DFT results

1. Mg2GeSiN4 (No. 31): r²SCAN LTC in the direction of easiest heat flow at 300 K from the phonon Boltzmann equation at the r2SCAN level 74.98 W/mK, increase in κ_L from natural abundance to isotopically pure at 300 K in r2SCAN 8.4 %
2. barium iron fluoride (BaFeF4) (No. 36): r²SCAN TDDFT absorption depth at 30.4 nm 17.1 nm, TDDFT absorption depth at 58.4 nm 6.8 nm, TDDFT reflectance at 30.4 nm 0.95 %, TDDFT reflectance at 58.4 nm 9.7 %
3. perovskite PbRuO3 (No. 62): r²SCAN atomic volume 12 A^3/atom
4. SnP2Se6 (No. 146): r2SCAN+rVV10 D_calc 4.64 g/cm^3, energy relative to competing phases -49 meV/atom, cohesive energy per atom 3.21 eV/atom
5. scheelite-type BaWO4 (I41/a): r2SCAN, of the electrons alone, at long wavelengths refractive index 1.808, birefringence 0.000 [lab value: refractive index = 1.84 (tetragonal, at 1064 nm)]
6. double perovskite Ba2YReO6: r2SCAN+DMFT at 600 K, paramagnetic, with an assumed rate for phonons DMFT resistivity at 600 K 2014 uOhm cm, S (DMFT, 600 K) 22.2 uV/K
7. Ca2Cd5 (Ibam), (110) surface: r²SCAN electron work function 3.0 eV
8. Ti5Al3C (P63/mcm): r²SCAN intermediate-to-maximum principal plasma frequency ratio 0.55, solar absorptivity of a planar surface 44 %, visible light transmission (VLT) at 10 nm film thickness 26 %, plasmonic quality factor −ε_1/ε_2 at 633 nm 0.04, reflectance R at λ = 633 nm 53 %, reflectance difference between polarizations at 633 nm 8 points
9. titanium gallium carbide (Ti6Ga2C) (No. 164): r²SCAN maximum atomic magnetic moment μ_max 0.28 μB, saturation magnetisation μ_0M_s 0.00 T, modulus of the electron spin polarization P(E_F) 0.00 %, FM stabilisation energy against the most favourable competing order -5 meV per magnetic atom
10. Tl2MoO4 (C2): r2SCANh calculated minimum direct band gap 4.33 eV, calculated SOC-corrected band gap 3.98 eV, D_calc 6.90 g/cm^3, energy relative to competing phases -88 meV/atom
11. niobium platinum telluride (Nb2PtTe6) (No. 12), (20-1)-oriented surface: r2SCAN+D4 electron work function 4.7 eV
12. silver magnesium gallium sulfide (AgMg2GaS4) (No. 121): Boltzmann equation in r2SCAN r2SCAN BTE coherent share of κ_lat at 300 K 4.66 %, lattice thermal conductivity anisotropy ratio κ_max/κ_min at 300 K (BTE, r2SCAN) 1.20, minimum principal component of κ_ph(300 K) from the BTE at the r²SCAN level 2.99 W/mK, mean ratio of phonon line width to phonon frequency at 300 K (DFT-BTE, r2SCAN) 2.00 %, average lattice thermal conductivity at 300 K from the Boltzmann transport equation with r2SCAN 3.38 W/mK